Crystal & System & Functional & Remark & Solution energy (taking up bixbyite Y2O3 and giving off monoclinic HfO2) [eV per Y] \\
\hline
freestanding Hf$_{0.5}$Zr$_{0.5}$O$_2$ membrane with (010) faces and 6 cation layers, derived from the polar oIII polymorph (Pca2_1) & polar axis c, Hf and Zr in alternate planes, 2×1 cell, bare, doped with 2 Y for Hf and 1 O vacancy per 53 Å² cell, dopants in the second cation layer & one-shot HSE06 on r2SCAN+rVV10 orbitals and geometries & not checked against measurements; includes a move of the O vacancy to the surface & -0.073 \\
slab model of the tetragonal HfO$_2$ (101) surface (P42/nmc, free-standing, 6 cation layers) & indexed on a 3.6 × 3.6 × 5.2 Å cell, with 2 H2O taken up on each face, doped with 2 Y for Hf and 1 O vacancy per 45 Å² cell, dopants in the second cation layer at the face with the lower vacuum level before doping & r2SCAN on r2SCAN+rVV10 geometries & not checked against measurements & -0.370 \\